Calculated properties

DFT (r2SCAN) predicts that PdAu₅Sn₈ [I4̄, #82] has an electric field gradient (EFG) V_zz at palladium nuclei of -0.87 ×10²¹ V/m², an EFG asymmetry (Pd) of 0.00, an absolute value of the nuclear quadrupole coupling constant of palladium of 13.9 MHz and a highest Pd NQR frequency of 4.17 MHz.